Computed values

As measured, unstrained KTaO3 (perovskite, Pm-3m) has an electron mass of 0.8 m_e (density-of-states, Seebeck coefficient). Calculations on perovskite KTaO3 (+1% (110) biaxial strain) with DFT (r2SCAN) yield an average electron effective mass of 0.42 m0.

With B3PW91, we obtain for Na2InBiI6 (R3) (-1% biaxial strain in the (0001) plane) a computed minimum direct band gap of 2.625 eV.

Calculations on SbAsTe3 (P1) with Hartree-Fock (remark: doubtful: it includes the strain energy of another functional's geometry) yield a ΔE vs. P21/m order of -70.37 meV atom⁻¹.

Calculations on FeCoPt (P6_3/mmc) with DFT (r2SCAN) yield an average volume per atom of 13.0 A^3/atom.

With BLYP, we obtain for Lu4CTe3 (Cmmm) (remark: doubtful: it includes the strain energy of another functional's geometry) an E_f of -1.00 eV atom⁻¹.

Calculations on RhNiAl2 (Fm-3m) with PBEsol+DMFT yield a max. long-lived d moment (PM state) of 0.099 μ_B, a largest instantaneous d-shell moment m_inst of 1.087 μ_B and an effective mass enhancement of 1.184.

With DFT (r2SCAN), we obtain for Ag3HfF7 (Cm) (ε = +2.4% along [100], all other strain components zero) a computed minimum direct band gap of 2.059 eV.

Calculations on 2H-CuAlO2 (P63/mmc) (+2.4% uniaxial strain along [11-20]) with DFT (PBEsol) yield a computed band-gap energy of 1.86 eV.

With rSCAN, we obtain for K2RuCl6 (P-3m1) a total magnetic moment per atom of 0.22 μB per atom.

With MACE-MPA-0 (machine-learned potential), we obtain for LaCoGa5 (P4/mmm) a compression modulus of 74 GPa.

With DFT (r2SCAN), we obtain for Ba3Sr5Mg (Imm2) (+0.75% (010) biaxial strain) a D(E) averaged from about 0.2 eV below to about 0.2 eV above E_F of 1.063 states/eV per atom, an E_strain of 0.299 meV atom⁻¹ and a mean in-plane stress (negative in compression) of 0.134 GPa.

Calculations on Ba3ScBi2O9 (P-3m1) with DFT (r2SCAN) yield a mass density of 7.295 g/cc, an average nearest-neighbor distance ⟨d_NN⟩ of 2.297 Å, a unit cell dimension a of 6.020 Å, a c lattice constant of 7.389 Å and a Bi-site bond length averaged over the 6 nearest neighbours of 2.143 Å.

Calculations on Au2CdSiS4 (Pmn2_1) with DFT (r2SCAN) (remark: doubtful) yield a hole effective mass m_h* harmonically averaged over directions of 0.702 m0.

With hybrid DFT (HSE06), we obtain for BaPb4S5 (Immm) (with the lattice vectors of BaPb4Se5) a computed minimum direct band gap of 1.869 eV.

Calculations on InBiS2 (R-3m) (+1.6% (0001) biaxial strain) with DFT (PBEsol) yield a computed band-gap energy of 0.00 eV.

With DFT (PBEsol), we obtain for CoNi5 (Amm2) a total magnetic moment per atom of 0.82 μB per atom.